Computed values

[ωB97M-V/SMD//B3LYP-D4] breaking of the Si-N bond by F⁻(aq) in silicon nitride modeled as the cluster SiF3-NHSi(OH)3, 3 additional explicit water molecules, 1 M etchant, associative mechanism (remark: this method missed its lab check): G(INT3, adduct) − G(separated reactants) at 25 °C = -59.5 kJ/mol, ΔG‡ of TS4 (Si–N bond scission) measured from the separated reactants at 25 °C = -42.0 kJ/mol, G_rel of the product complex (25 °C, reference: infinitely separated reactants) = -58.2 kJ/mol
[ωB97M-V/SMD//B3LYP-D4] breaking of the Si–N bond by aqueous H3PO4 plus H3O⁺ in a Si(OSiH3)(NH2)2-NHSiH3 cluster representing silicon oxynitride, 3 additional explicit water molecules, 1 M preassociated etchant, associative pathway (remark: this method missed its lab check): G(INT3, adduct) − G(separated reactants) at 25 °C = -62.5 kJ/mol, ΔG‡ of TS4 (Si–O bond scission) measured from the separated reactants at 25 °C = -39.4 kJ/mol, free energy of the adduct INT4 relative to the isolated reactants at 25 °C = -61.3 kJ/mol, ΔG‡ of TS5 measured from the separated reactants (H-transfer step, 25 °C) = -58.3 kJ/mol, G(fifth intermediate, adduct) − G(separated reactants) at 25 °C = -59.9 kJ/mol, Gibbs energy of the sixth transition state relative to the separated reactants (Si-O forms, 25 °C) = -34.4 kJ/mol
[LC-ωPBE-D3(BJ)/SMD//B3LYP-D4] the aqueous cleavage of the In-O bond of InCl2(H2O)-OIn(OH)2(H2O) (a cluster model of In2O3) by HF2⁻, 3 further explicit waters, etchant at 1 mol/L, a path on which the metal first binds the new group (remark: this method missed its lab check; includes the metal's uptake of water; the metal may hold too few waters; forms with a further bridge, which can be much lower, were left out): ΔG(separated reactants → Int3, 25 °C) with the bond unbroken and a new metal-bound group other than H₂O = -29.4 kJ/mol, ΔG‡ of TS4 measured from the separated reactants at 25 °C (In–O scission and H transfer) = -28.2 kJ/mol, G_rel of the product complex (25 °C, reference: infinitely separated reactants) = -34.9 kJ/mol